CuAu-ordered InGaSb2 (P-4m2)
functional: MACE-MPA-0 (machine-learned potential)
GH: 21.03 GPa
Young's modulus (Voigt–Reuss–Hill average): 54.60 GPa
E − E(P3m1): -2.03 meV/atom
Poisson's ratio νH in the Hill approximation: 0.298
Vickers hardness predicted by an empirical model: 3.176 GPa
longitudinal wave velocity of the polycrystalline aggregate: 3.678 km s⁻¹

Fe3Rh (Fm-3m)
functional: PBE
net magnetization: 2.3 Bohr magnetons per atom
experimental value: Fe0.75Rh0.25 (alloy): saturation moment per atom 2.39 μB (0 K)